Calculated properties

[MACE-MPA-0 (machine-learned potential)] TiRhCu2 intermetallic (I4/mmm): stiffness matrix element C44 = 116.8 GPa, Poisson's ratio (Voigt–Reuss–Hill average) = 0.335
[DD-RSH-CAM] CdGeP2 chalcopyrite, Zr substitutional on Cd (ZrCd), 1 in 16: calculated largest spacing between adjacent energy levels near the Fermi level = 0.751 eV, calculated electronic gap between occupied and empty levels = 0.694 eV, net spin magnetization integrated over the cell = 2 μ_B, maximum site-projected spin moment = 0.703 μ_B [measured: undoped CdGeP2 (I-42d): band gap = 1.8 eV]